Calculated properties

compound  system  method  result
transition state of the gas-phase ligand exchange Co(acac)2 + SiH2Cl2 → Co(acac)Cl + SiH2ClOC(CH3)(CHC(CH3)(O))  quartet path; acac: acetylacetonate  ωB97X-D3(BJ)  Co-O distance (breaking bond) 2.00 Å; Co-O Mayer bond order (breaking bond) 0.55; Si-Cl distance (breaking bond) 2.37 Å; Si-Cl Mayer bond order (breaking bond) 0.67; Co-Cl distance (forming bond) 2.34 Å; Co-Cl Mayer bond order (forming bond) 0.53
gaseous Co(OAc)3⁺  doublet, cation of: tris(acetato)cobalt  ωB97X-D3(BJ)  Co-O distance (center to ligand) 1.872 Å; smallest O-Co-O angle 69 degrees; largest O-Co-O angle 167 degrees